DFT results

MgZn3Te2SSe (Amm2) by DFT-HSE06 → directional harmonic mean hole mass ⟨1/m_h*⟩⁻¹ 0.317 m_e, Voigt–Reuss–Hill shear modulus 23.35 GPa, Young's modulus (Voigt–Reuss–Hill average) 61.01 GPa, maximum phonon frequency at Γ (simulation cell) 337.5 cm-1, mixing energy relative to MgZn3S3Se and MgZn3Te3Se in the Amm2 structure 0.177 meV per atom, Poisson's ratio from the Hill-averaged bulk and shear moduli 0.307
LiCuIn2Se4 (I-42m, tetragonal) by DFT-r2SCAN → directional harmonic mean hole mass ⟨1/m_h*⟩⁻¹ 0.425 m_e, maximum phonon frequency at Γ (simulation cell) 355.1 cm-1
Pb4Cd2Se5Te (P-3m1, trigonal) by DFT-PBEsol (remark: doubtful: the gap is so narrow that the bands may be inverted) → directional harmonic mean hole mass ⟨1/m_h*⟩⁻¹ 0.177 m_e
Ca4H3F5 (P-43m, cubic) by MS2 → directional harmonic mean hole mass ⟨1/m_h*⟩⁻¹ 2.101 m_e, mixing energy relative to CaF2 and CaH2 in the Fm-3m structure 3.173 meV per atom
ZnGaAsO (Pca21, orthorhombic) by DFT-r2SCAN → directional harmonic mean hole mass ⟨1/m_h*⟩⁻¹ 1.161 m_e
CdGa2SiAs4 (I-42m) by DFT (LDA) → directional harmonic mean hole mass ⟨1/m_h*⟩⁻¹ 0.070 m_e, Voigt–Reuss–Hill shear modulus 40.40 GPa, Young's modulus (Voigt–Reuss–Hill average) 102.1 GPa, C11 110.6 GPa, C12 52.46 GPa
InGaAl3N5 (R3m, rhombohedral) by AK13 → directional harmonic mean hole mass ⟨1/m_h*⟩⁻¹ 0.845 m_e
CaCdOS (P63mc) by DFT-PBEsol → directional harmonic mean hole mass ⟨1/m_h*⟩⁻¹ 0.500 m_e, Voigt–Reuss–Hill shear modulus 29.51 GPa, Young's modulus (Voigt–Reuss–Hill average) 77.72 GPa, C11 113.0 GPa, C12 51.71 GPa
Ga4P2AsSb (P-42m, tetragonal) by DFT (LDA) (remark: doubtful: the gap is so narrow that the bands may be inverted) → directional harmonic mean hole mass ⟨1/m_h*⟩⁻¹ 0.085 m_e
YAgSeTe (R-3m) by DFT-PBEsol → directional harmonic mean hole mass ⟨1/m_h*⟩⁻¹ 0.629 m_e
ZrPt3S8 (P-3m1, trigonal) by DFT-r2SCAN → directional harmonic mean hole mass ⟨1/m_h*⟩⁻¹ 1.924 m_e
Sr2ZrPbO6 (P21/c, monoclinic) by DFT (LDA) (remark: doubtful) → directional harmonic mean hole mass ⟨1/m_h*⟩⁻¹ 1.917 m_e